DFT results

LDA run on Hg3Mg2Zn2Se7 (P1) (remark: doubtful: it includes the strain energy of another functional's geometry) finished: ΔH_mix relative to Hg3Zn4Se7 (R3) and Hg3Mg4Se7 (R3) = 2.419 meV atom⁻¹